- tetragonal Pt4NiPd3Au4Ga4 in #107: r2SCAN crystallographic density Dx 15.30 g/cm^3, average nearest-neighbor distance ⟨dNN⟩ 2.625 Å, lattice parameter along the a axis 5.811 Å, c lattice constant 14.30 Å, average distance from Pd to its 13 nearest neighbors 2.801 Å, average distance from Ni to its 13 nearest neighbors 2.780 Å
- FeZnO3 in R-3, Ga substituting for Zn, 1 in 8: r2SCAN+rVV10 (remark: doubtful: the cells may differ in a second way, such as a distortion that only some of them made, so their differences needn't come from the stated change) density of states N(E) averaged over approximately EF ± 0.4 eV 0.230 states/eV per atom, spin polarization near EF 49.52 %, largest local magnetic moment (spin contribution) 3.940 Bohr magnetons
- triclinic AuCuSn3 in #2, neutral Au-on-Cu antisite defect (Au_Cu), 30-atom simulation cell, with respect to the elemental phases: r2SCAN (remark: doubtful: it includes the strain energy of another functional's geometry) E_form -0.30 eV
- SnSi5Ge8 in Cm: r2SCAN cell volume per atom 22.5 Å³ per atom